formula & space group & system & functional & remark & lowest plasmon energy for the most conductive or the average polarisation [eV] \\
\hline
Sr4LaTe5 & I4/m & - & r²SCAN+rVV10, for the best-conducting or the mean polarisation & above a zero of ε1 at 0.91 eV that is too damped to count & 10.27 \\
rhombohedral C$_{2}$NbZr & R-3m & - & r²SCAN, for the best-conducting or the mean polarisation & above a zero of ε1 at 1.71 eV that is too damped to count & 17.10 \\
trigonal Al$_{4}$Fe$_{3}$Mn$_{2}$ & P-3m1 & - & r²SCAN, for the best-conducting or the mean polarisation & above a zero of ε1 at 2.04 eV that is too damped to count & 18.06 \\
NbW & Cmmm & - & r²SCAN, for the best-conducting or the mean polarisation & above a zero of ε1 at 3.78 eV that is too damped to count & 10.60 \\
rhombohedral Pt$_{3}$Se$_{4}$ & R-3m & - & r²SCAN+D4, for the best-conducting or the mean polarisation & above a zero of ε1 at 0.65 eV that is too damped to count & 20.93 \\
orthorhombic BiSc$_{3}$Te$_{2}$ & Immm & - & r²SCAN+D4, for the best-conducting or the mean polarisation & above a zero of ε1 at 1.24 eV that is too damped to count & 16.20 \\
tetragonal BiTeTh & P4/nmm & - & r²SCAN+rVV10, for the best-conducting or the mean polarisation & above a zero of ε1 at 1.62 eV that is too damped to count & 15.70 \\
TaNb3Te8 & P-6m2 & - & r²SCAN, for the best-conducting or the mean polarisation & above a zero of ε1 at 0.83 eV that is too damped to count & 18.85 \\
orthorhombic LaMg$_{4}$Zn$_{2}$ & Cmmm & - & r²SCAN, for the best-conducting or the mean polarisation & - & 11.50 \\
tetragonal HfSb$_{2}$Ti$_{2}$Zr & I4mm & - & r²SCAN, for the best-conducting or the mean polarisation & above a zero of ε1 at 0.58 eV that is too damped to count & 17.52 \\
rhombohedral In$_{2}$Sc$_{2}$Se & R-3m & - & r²SCAN, for the best-conducting or the mean polarisation & above a zero of ε1 at 5.74 eV that is too damped to count & 11.48 \\
Pr3Pd7As4 & C2/m & - & r²SCAN, for the best-conducting or the mean polarisation & above a zero of ε1 at 0.81 eV that is too damped to count & 13.75 \\
P₄PrRh₆ & P-6 & - & r²SCAN, for the best-conducting or the mean polarisation & above a zero of ε1 at 0.86 eV that is too damped to count & 18.82 \\
hexagonal Cu$_{3}$In & P6$_{3}$/mmc & wavelength: 633, thickness: 10 & PBEsol, for the best-conducting or the mean polarisation & above a zero of ε1 at 2.33 eV that is too damped to count & 12.70 \\
monoclinic Bi$_{3}$S$_{3}$Se & P2$_{1}$/m & - & r²SCAN+rVV10, for the best-conducting or the mean polarisation & - & 1.55 \\
rhombohedral Ni$_{15}$O$_{16}$ & R-3m & - & r²SCAN, for the best-conducting or the mean polarisation & - & 0.46 \\